ScAs3S6 in P21/m by HSE06+D3(BJ) → theoretical widest band gap in the vicinity of the Fermi level 1.268 eV, theoretical electronic gap between occupied and empty levels 1.268 eV